Computed values

[r²SCAN] trigonal PbMgS2 [P3m1, #156], at a pressure of 2 GPa: harmonic average of the effective mass of holes over crystal directions = 0.618 m₀
[MACE-MPA-0 (machine-learned potential)] trigonal VPd4Si5 [P3m1, #156]: frequency of the lowest Γ-point optical mode (negative values denote imaginary frequencies) = 40.25 cm^-1
[rVV10] monoclinic C20H8Cl4N2 [P21/c, #14]: frequency of the lowest Γ-point optical mode (negative values denote imaginary frequencies) = 27.76 cm^-1
[MACE-MPA-0 (machine-learned potential)] orthorhombic SnGe3C [Imm2, #44]: bulk elastic modulus = 67 GPa
[Stillinger-Weber (force field)] orthorhombic ordered ZnS0.125Se0.25Te0.625 [Pmm2, #25]: Hill shear modulus = 29.64 GPa, E_VRH = 78.47 GPa, Poisson's ratio (Voigt–Reuss–Hill average) = 0.324, longitudinal sound velocity v_l (polycrystalline) = 4.582 km s⁻¹, transverse acoustic velocity v_T in polycrystalline form = 2.340 km s⁻¹, elastic Debye temperature θ_D = 263.8 K
[r²SCAN] rhombohedral Li2TlAsI6 [R-3, #148]: harmonic average of the effective mass of holes over crystal directions = 0.454 m₀, Hill shear modulus = 7.37 GPa, E_VRH = 18.46 GPa, C11 = 29.93 GPa, C12 = 9.03 GPa
[HSE06] Cd2Zn2Se3Te [C2]: calculated direct band gap = 1.715 eV
[SevenNet-l3i5+D3(BJ) (machine-learned potential)] triclinic C18H15ClF3NO [P1, #1]: bulk elastic modulus = 11 GPa
[HSE06] Mg4CdHgS6 [P2/m]: calculated direct band gap = 2.049 eV, harmonic average of the effective mass of holes over crystal directions = 0.600 m₀
[PBEsol] orthorhombic Na2FeBr4 [Cmmm, #65], 120° spiral magnetic order: magnetic moment = 0.00 μB per atom
[r²SCAN] orthorhombic MnFe3Ni8 [Fmmm, #69]: mean density of states in a window of roughly ±0.4 eV centred on E_F = 0.656 states/eV per atom, spin polarisation near the Fermi level = -56.49 %, highest spin moment of any atom = 3.639 μ_B
[r²SCAN] cubic SnTiBr6 [Fm-3m, #225]: harmonic average of the effective mass of holes over crystal directions = 0.301 m₀, optical transition energy (median) = 2.857 eV
[SevenNet-0 (machine-learned potential)] triclinic CdAuF5 [P-1, #2], keeping the CaAuF5 lattice: bulk elastic modulus = 16 GPa
[RPA@r2SCAN] tetragonal PbTaNO2 [P4mm, #99]: heat of formation = -1.70 eV per atom
[PBEsol] orthorhombic MnFe2Pd2Ni7 [Pmm2, #25], +1.5% equibiaxial strain in (001): calculated bandgap = 0.00 eV
[PBEsol] tetragonal IrPtAg2Al4 [P4mm, #99]: heat of formation = -0.48 eV per atom
[HSE06] hexagonal LiAgC2 [P-6m2, #187]: mean atomic volume = 16.9 Å^3/atom
[MACE-MPA-0 (machine-learned potential)] TaCuAl [Imma]: heat of formation = -0.29 eV per atom
[PBEsol] orthorhombic Pt7Ni5 [Pmm2, #25]: longest center-to-vertex distance in the Ni coordination polyhedron = 2.809 angstrom
[PBEsol] K2Au2SnTe4 [C222]: heat of formation = -0.37 eV per atom
[WC] hexagonal FeCoPb [P63/mmc, #194] (remark: doubtful: it includes the strain energy of another functional's geometry): heat of formation = 0.57 eV per atom
[r²SCAN] Ba2FePtO6 [Fm-3m]: magnetic moment = 0.60 μB per atom
[revTPSS] tetragonal Ba2AgSbO6 [I4/m, #87]: CBM effective mass = 2.29 m₀
[GFN1-xTB (tight binding)] monoclinic ordered Ge1.5Si0.5C [Cm, #8], at a pressure of 5 GPa: mean atomic volume = 15.3 Å^3/atom